First-principles data

crystal  space group  system  functional  remark  result
aqueous conversion of [Pb(C6H5O7)(H2O)2]⁻ (square pyramidal, singlet, ligand bound by 1 alcohol OH and 2 carboxyl O, protonated at coordinated alcohol O) to [Pb(C6H5O7)(H2O)3]⁻ (octahedral, singlet, ligand bound by 1 alcohol OH and 2 carboxyl O, protonated at coordinated alcohol O)  -  balanced by liquid water; ligand, in any protonation state: citrate  ωB97M-V/SMD//B3LYP-D4 with 12 explicit outer waters and a learned potential's vibrations  not checked against measurements; unsure by about 10 kJ/mol  change in standard Gibbs free energy at 25 °C 8.0 kJ/mol
Si(110), with one H on each top Si atom  -  surface Si atom (bonded to 4 Si; 1.9 Å below the surface's top heavy atom; one of 12 alike)  r2SCAN ΔSCF on r2SCAN+rVV10 geometries  -  Si 2p3/2 BE (vs. E_vac, one-point calibration to experiment) 103.92 eV; E_B(Si 2p3/2) − E_B(substrate Si 2p3/2) 0.04 eV; Si 2p3/2 core-level shift excluding final-state screening, relative to the same line of the substrate -0.03 eV; screening component of the substrate-referenced silicon 2p3/2 binding-energy shift 0.07 eV
glassy Al₂O₃  -  one He atom, most favorable site in one cell, center to nearest glass atom 2.5 Å before insertion, shortest contact after insertion 2.53 Å for He–O, no thermal motion  r2SCAN+rVV10  a learned potential made the glass  Bader charge on He -0.03 e; largest atomic displacement u_max (glass atoms only) 0.04 Å; E_strain (glass) 0.01 eV
L12 ScIr3  Pm-3m  -  GGA-PBEsol  not checked against measurements  spin-summed Fermi surface area 50.8 Å⁻²; average Fermi velocity 5.40 ×10⁵ m/s; N(E_F) 1.15 states/(eV atom)
gaseous As(SH)2  -  name: bis(sulfanyl)arsenic  binary-encounter-Bethe (BEB) theory on Hartree-Fock orbitals with an ωB97M-V threshold  not checked against measurements  Maxwellian electron-impact ionization rate coefficient at T_e = 2 eV 7.2e-16 m³/s; Maxwellian electron-impact ionization rate coefficient at T_e = 3 eV 4.5e-15 m³/s; Maxwellian electron-impact ionization rate coefficient at T_e = 5 eV 2.4e-14 m³/s; Maxwellian electron-impact ionization rate coefficient at T_e = 10 eV 1e-13 m³/s
vacancy of oxygen at the 180-degree domain wall on (010) in polar orthorhombic (Pca21) Hf₀.₅Zr₀.₅O₂  -  with the tetragonal pattern reversed and the polar layers in register, which is locally Pbca, cations ordered in planes that alternate along c, at +1% biaxial strain across the polar axis, charge +2, defect at (0.25, 0.75, 0.25) of the non-polar parent's cell, 3-fold O site, one defect per 53 Å² of wall  PBEsol on r2SCAN+rVV10 geometries  not checked against measurements; uncorrected for its images' field, which can attract the wall  binding energy of the defect to the domain wall, positive for attraction -0.001 eV; absolute difference in defect energy between the two domains 0.000 eV
non-crystalline InGaZnO₄  -  O atom (bonded to 2 In and 1 Ga; 3.59 Å from the defect) at interstitial H (charge -1; as H on metal; nearest metals Ga at 1.8 Å, In at 1.9 Å, Ga at 2.7 Å, Zn at 3.0 Å and In at 3.1 Å)  HSE06 on r2SCAN geometries  such values missed their lab check; a learned potential made the glass; usually not the lowest form at this charge  oxygen-17 quadrupolar coupling C_Q 6.43 MHz
reactant complex of the gas-phase oxidative addition Ir(hfac)(CO) + NH3 → IrH(hfac)(NH2)(CO)  -  singlet; hfac: hexafluoroacetylacetonate  PW6B95-D3(BJ)//ωB97X-D3(BJ)  not checked against measurements  enthalpy relative to the separated reactants at 298 K -213.9 kJ/mol
interstitial Ge solute atom in organically modified silicate glass (SiCOH) with two methyl groups to every three Si  -  for q = +2, averaged over cells with only the lowest-energy site of each counted  r²SCAN  this method missed its lab check; the glass is a bond-switching model  distance between Ge and the closest atom 2.10 Å
the gas-phase reaction Co(CO)2(NO)(SMe2) → Co(CO)2(NO) + Me2S  -  -  a collision-limit estimate on PBE0-D3(BJ)  not checked against measurements  log10 of an upper bound on the high-pressure rate constant in s⁻¹ at 200 °C 6.1; log10 of an upper bound on the high-pressure rate constant in s⁻¹ at 300 °C 8.3; log10 of an upper bound on the high-pressure rate constant in s⁻¹ at 400 °C 9.9
amorphous SiO₂ with an areal OH density of 4.1 groups/nm²  -  reaction O-H* + O-SiMe2(NMe2)* → (O)2SiMe2* + HNMe2 (later ligand exchange; following O-H* + SiMe2(NMe2)2 → O-SiMe2(NMe2)* + HNMe2; the grafted Si is bonded to one O of the surface), 1.45 nm² supercell  RPBE//r2SCAN+rVV10  not checked against measurements; one patch of a glass that a learned potential made  reaction energy with products at infinite separation -0.32 eV; reaction energy to the adsorbed products, before desorption -0.27 eV; energy required to desorb the gaseous product -0.05 eV
SiH₂Br* → SiH₂* + Br* on the Si-terminated tetragonal MoSi₂(112) surface  -  -  optB88-vdW//rev-vdW-DF2  the same calculation in rev-vdW-DF2 missed its lab check  E_a from the adsorbed reactant 0.50 eV
Sc-substituted wurtzite AlN (16.7% cation-site substitution)  -  (0001) layer under equibiaxial strain of -3%, one Al₄₀Sc₈N₄₈ special quasi-random cell, domain-wall-free polarity inversion through the h-BN-like layered structure  GGA-PBEsol  -  spontaneous polarization P_s (half the switched charge along c) 139.2 μC/cm²
free-standing slab model of the (011) surface of polar orthorhombic Pmn2_1 HfO₂ containing 8 cation layers  -  surfaces labeled by the direction of P in the as-cut film, nothing adsorbed, axes of the 3.4 × 5.1 × 3.8 Å cell  r2SCAN+rVV10  not checked against measurements; the film left that phase as it relaxed, and what it became depends on the search; the phase may yet survive in DFT; a lower form may have been missed  cation sublattice layer spacing L7–L8 (L1 at the positive face of the polarization P) 3.157 Å
clean GaSb(110) surface  -  reaction As (adatom) + Sb (top layer) → As (top layer) + Sb (adatom) (an adatom's exchange into the top layer), 1.58 nm² supercell  HSE06-D3(BJ)//r2SCAN+rVV10  not checked against measurements  energy of the products relative to the reactants -0.08 eV
bixbyite In2O3  Ia-3  Zr on In's site next to a vacancy of In, charge -2, on the In site with 6 O at 2.18 Å and the In site with 6 O at 2.13 to 2.23 Å  r²SCAN  such values missed their lab check, which had only other elements  mean initial-state In 3d binding energy shift of 2 atoms at 2.9 Å from the defect centre, relative to the pristine crystal -0.79 eV; mean initial-state In 3d binding energy shift of 2 atoms at 4.4 Å from the defect centre, relative to the pristine crystal -0.98 eV; defect-induced change in the 3d binding energy of one indium atom 4.9 Å from the center of the defect (initial-state model, relative to the perfect crystal) -1.00 eV
V_O–2Cl complex near the interface of a-Al₂O₃ on a-InGaZnO₄  -  0.2 Å into the a-InGaZnO₄ from interface 1  HISS  one site in one model; a lower structure may be missing; not checked against measurements  total energy gain from adding 2 free Cl atoms, charge state +2 throughout 2.20 eV; binding energy against dissociation into 2 free Cl atoms (positive = bound), at E_F = E_V of amorphous InGaZnO₄ 2.20 eV; binding energy of 2 Cl relative to free atoms (positive = bound), with the Fermi level at midgap of amorphous InGaZnO₄ 2.20 eV
Ti₂Rh  I4/mmm, #139  -  r2SCAN + spin-orbit coupling + Boltzmann transport  the same calculation in r2SCAN missed its lab check  phonon-limited electrical resistivity along a at 373 K 10.7 micro-ohm cm; ρ_c(373 K), phonon-limited 21.0 micro-ohm cm; ρ_ph,avg at 373 K (average over directions) 12.8 micro-ohm cm
hexagonal La₂O₃  -  lanthanum–oxygen divacancy (VLa–VO), charge -1, on the O site with 4 La at 2.37 to 2.45 Å, atom: O with 3 La at 2.28 to 2.33 Å, 2.5 Å from the defect  r2SCAN ΔSCF  such values missed their lab check  O 1s BE shift referenced to the same crystallographic site in the pristine host -0.51 eV; O 1s core-level binding energy shift relative to the average over O sites in the perfect crystal -0.38 eV; initial-state contribution to the O 1s core-level shift relative to the same site in the perfect crystal -0.48 eV; final-state contribution to the O 1s core-level shift relative to the same site in the perfect crystal -0.03 eV
Al_2 cluster adsorbed on Mo(110)  -  most stable structure located, not reacted with the substrate  r2SCAN+rVV10  this method missed its lab check  −E_form per atom of the adsorbed cluster, relative to isolated adatoms (positive = stable) 0.18 eV; adatom detachment energy (one atom, final state an isolated adatom) 0.36 eV; E/atom above the bulk metal -0.65 eV; binding energy per atom relative to free atoms (positive = bound) 4.39 eV
periodic stack of TiO₂ and SiO₂ (100) layers sharing one rutile lattice  -  2 and 2 cation planes in turn, stress-free, space group Pmn21, the ideal rutile cell's axes  r2SCAN+rVV10  not checked against measurements  cell parameter a 4.432 Å; cell parameter along the b axis 4.357 Å; cell parameter along the c axis 2.806 Å; formula-unit volume 27.09 Å³
free-standing (110) slab of tetragonal (P42/nmc) ZrO₂ with 2 cation layers  -  indices for (a, b, c) = (3.6, 3.6, 5.2) Å, 2 H₂O(ads) per 26 Å² on each side  LDA on r2SCAN+rVV10 geometries  the same calculation in r2SCAN+rVV10 missed its lab check  specific surface energy (mean of both faces, relative to the crystal and free H2O at 0 K) -0.61 J/m^2
the aqueous oxidation of the Si-Ge bond of SiH2F-GeH3 (a cluster model of SiGe) by HO2⁻  -  3 further explicit waters, etchant at 1 mol/L, an alternative to the lowest path found, multistep oxidation  r2SCAN-D4/SMD//B3LYP-D4  this method missed its lab check; rough, as a constrained structure stands in for a saddle; ωB97M-V's barriers for Ge and SiGe are far above those from measured etch rates  activation free energy at 25 °C (largest rise from the reactants or any earlier minimum) 46.3 kJ/mol
the gas-phase dissociation HfF2(NH3) → HfF2 + NH3  -  -  CCSD(T)//ωB97X-D3(BJ)  not checked against measurements; the spin-orbit correction may lower a closed shell slightly too much  bond strength (BDE, 0 K) 0.85 eV
O⁻ production by DEA to gas-phase AsOF with AsF as the neutral fragment  -  -  PBE0-D3(BJ)//ωB97X-D3(BJ)  not checked against measurements  0 K thermochemical limit for the reaction 3.94 eV
gaseous Cr(acac)⁻  -  septet, anion of: (acetylacetonato)chromium  r2SCAN-D4//ωB97X-D3(BJ)  the triplet is spin-contaminated, so the true gap may differ much  electronic energy of the triplet relative to the septet 0.31 eV
TaN  P-6m2  C migration by the interstitial mechanism, at rest C takes a site of N and pushes that atom out, in the slowest direction, along [001]  r2SCAN+rVV10 + harmonic transition-state theory on rescaled r2SCAN geometries and vibrations  not checked against measurements; a lower path may have been missed; most of the impurity would be trapped at vacancies, so a measured diffusivity would be lower  log₁₀ D (D in m²/s) at 100 °C -49.2; log₁₀ D (D in m²/s) at 400 °C -30.5; log₁₀ D (D in m²/s) at 800 °C -21.8; activation energy for diffusion from the Arrhenius slope at 400 °C 3.11 eV; log₁₀[D₀/(m² s⁻¹)] at 400 °C -7.3
Rh  Fm3̄m, #225  I–vacancy complex, I coordinated by 12 Rh, vacancy formation energy included, I from HI releasing H₂  RPBE on rescaled r2SCAN geometries  not checked against measurements  dissolution energy neglecting zero-point vibrations 2.66 eV; solution energy with zero-point vibrational energy (ZPVE) evaluated at the r2SCAN level 2.68 eV
the gas-phase dissociative electron attachment e⁻ + CI4 → CI3 + I⁻  -  -  CCSD(T)//ωB97X-D3(BJ)  not checked against measurements  0 K thermochemical limit for the reaction -1.39 eV
bare TiN(100) slab  -  reaction RuO4 → RuO3* + O* at a full inhibitor layer of trichloro(propyl)silane (bound by Si(nPr)Cl3 → SiC3H7Cl2* + Cl*; 1.7 per nm²), surface cell area 1.78 nm²  r2SCAN+rVV10  -  Bader net atomic charge of the reacting Ti at the saddle point 1.98 e; Bader net atomic charge of the reacting Ru at the saddle point 1.60 e; Bader net atomic charge of the reacting O at the saddle point -0.97 e
β-Si₃N₄  -  rhenium atom occupying a silicon lattice site (ReSi), total spin moment of 0 μB in the -3 charge state and 1 μB in the -4 charge state  HISS  one charge is never the lowest (negative U); an unsure charge correction; such values missed their lab check  vertical excitation energy from the defect level to the CBM, initial charge state -4 2.18 eV; photon energy of vertical emission on hole capture at charge -4, if radiative 4.44 eV
amorphous 1:4:1 indium-gallium-zinc oxide  -  hydroxyl's H at interstitial H (charge +1)  LAK on r2SCAN geometries  such values missed their lab check, which had only other elements; a learned potential made the glass; some sites include a lasting rearrangement of the glass  average absolute value of C_Q(²H) across 8 sites 0.249 MHz; smallest ²H NMR quadrupolar coupling magnitude C_Q in a set of 8 sites 0.146 MHz; maximum magnitude of the ²H quadrupolar coupling constant C_Q over 8 sites 0.289 MHz; ²H NQCC (C_Q) magnitude scatter (1σ, N = 8 sites) 0.052 MHz